Calculated properties

Calculations on Cu6P2Se (I4/mmm) with PBEsol, quasi-harmonic to first order yield an αL (directional mean, 300 K, PBEsol) of 17.3 10⁻⁶/K, an average linear thermal expansion coefficient from 300 to 1000 K calculated with PBEsol of 18.1 10⁻⁶/K, a GGA-PBEsol mean Grüneisen coefficient at 300 K of 2.17 and a PBEsol temperature derivative of pressure at constant volume at 300 K of 6.03 MPa/K.
With PBEsol, quasi-harmonic to first order, we obtain for tetragonal Ta4N5 (I4/m) an αL (directional mean, 300 K, PBEsol) of 5.2 10⁻⁶/K, an average linear thermal expansion coefficient from 300 to 1000 K calculated with PBEsol of 6.3 10⁻⁶/K, a GGA-PBEsol mean Grüneisen coefficient at 300 K of 1.69 and a PBEsol temperature derivative of pressure at constant volume at 300 K of 4.73 MPa/K.
Calculations on tetragonal SrOsSi3 (I4mm) with PBEsol, quasi-harmonic to first order yield an αL (directional mean, 300 K, PBEsol) of 10.9 10⁻⁶/K, an average linear thermal expansion coefficient from 300 to 1000 K calculated with PBEsol of 11.8 10⁻⁶/K and a GGA-PBEsol mean Grüneisen coefficient at 300 K of 1.63.
Calculations on PrPd2Hg4Tl3 (I-4m2) with PBEsol, quasi-harmonic to first order yield an αL (directional mean, 300 K, PBEsol) of 18.7 10⁻⁶/K, a GGA-PBEsol mean Grüneisen coefficient at 300 K of 2.17 and a PBEsol temperature derivative of pressure at constant volume at 300 K of 3.79 MPa/K.
With PBEsol, quasi-harmonic to first order, we obtain for tetragonal LaRhSi3 (I4mm) an αL (directional mean, 300 K, PBEsol) of 8.7 10⁻⁶/K, an average linear thermal expansion coefficient from 300 to 1000 K calculated with PBEsol of 9.5 10⁻⁶/K, a GGA-PBEsol mean Grüneisen coefficient at 300 K of 1.53 and a PBEsol temperature derivative of pressure at constant volume at 300 K of 3.26 MPa/K.
With PBEsol, quasi-harmonic to first order, we obtain for orthorhombic Dy3Hg3Sn2 (Cmcm) an αL (directional mean, 300 K, PBEsol) of 15.3 10⁻⁶/K, an average linear thermal expansion coefficient from 300 to 1000 K calculated with PBEsol of 15.6 10⁻⁶/K, a GGA-PBEsol mean Grüneisen coefficient at 300 K of 2.00 and a PBEsol temperature derivative of pressure at constant volume at 300 K of 3.44 MPa/K.
With PBEsol, quasi-harmonic to first order, we obtain for orthorhombic Zr3N2 (Fddd) an αL (directional mean, 300 K, PBEsol) of 5.7 10⁻⁶/K, an average linear thermal expansion coefficient from 300 to 1000 K calculated with PBEsol of 6.7 10⁻⁶/K, a GGA-PBEsol mean Grüneisen coefficient at 300 K of 1.37 and a PBEsol temperature derivative of pressure at constant volume at 300 K of 3.27 MPa/K.
Calculations on orthorhombic ScMoB2 (Pnma) with PBEsol, quasi-harmonic to first order yield an αL (directional mean, 300 K, PBEsol) of 6.0 10⁻⁶/K, an average linear thermal expansion coefficient from 300 to 1000 K calculated with PBEsol of 7.3 10⁻⁶/K, a GGA-PBEsol mean Grüneisen coefficient at 300 K of 1.33 and a PBEsol temperature derivative of pressure at constant volume at 300 K of 3.54 MPa/K.